Calculated properties

compound  symmetry  system  method  lowest optical-branch frequency at the BZ center (negative for an imaginary mode) [cm^-1]
YRhC  P42/mmc  -  HSE12s  93.57
C6H14O5  C2  at 3 GPa  HSE06+D3(BJ)  76.84
vanadium(IV) sulfide (VS2)  -  two-dimensional (2D) nanosheet, keeping the TaS2 lattice  PBEsol  78.28
Mn4C2PSe  P-6m2, no. 187  -  MACE-MPA-0 (machine-learned potential)  69.96